DFT results

[HSEsol] Sn3V2O8, 2D form, biaxial in-plane strain ε = +2.4%: ionization potential (IP) = 6.35 eV
[PBEsol] ZrPtSe4, 2D form: ionization potential (IP) = 5.00 eV
[PBE] Bi4SeTe5, sheet, +2% uniaxial strain along a shortest lattice vector (remark: doubtful): ionization potential (IP) = 5.67 eV
[PBE] Ge2NCl, sheet, -1% biaxial strain in its plane: ionization potential (IP) = 4.69 eV
[PBE] Ta2NiSe5, 2D form, biaxial in-plane strain ε = +4.5%: ionization potential (IP) = 5.11 eV
[PBE] SnSe, 2D form: ionization potential (IP) = 4.38 eV
[PBE+rVV10L] ordered GeTe0.75S0.25, 2D form: ionization potential (IP) = 4.32 eV
[HSEsol] BN, 2D form: ionization potential (IP) = 6.69 eV
[PBEsol] CdSc2Se4, sheet, on the lattice of MgSc2Se4: ionization potential (IP) = 5.39 eV
[RPBE] InTe, 2D form: ionization potential (IP) = 4.91 eV
[r2SCAN] MoTe2, 2D form, uniaxially strained in-plane by +3%, normal to a shortest lattice vector: ionization potential (IP) = 5.10 eV
[LDA] GeSb2S2Te2, 2D form, biaxial in-plane strain ε = -0.8% (remark: doubtful): ionization potential (IP) = 6.40 eV
[PBEsol] Al2NCl, 2D form, biaxial in-plane strain ε = +1.5%: ionization potential (IP) = 5.40 eV
[LDA] ordered GeSe0.5Te0.5, 2D form: ionization potential (IP) = 4.30 eV
[r2SCAN] ordered Mo0.25W0.75Se2, 2D form, biaxial in-plane strain ε = +1%: ionization potential (IP) = 5.44 eV
[HSEsol] P2Se3, sheet, +2% uniaxial strain in its plane, at right angles to a shortest lattice vector: ionization potential (IP) = 5.95 eV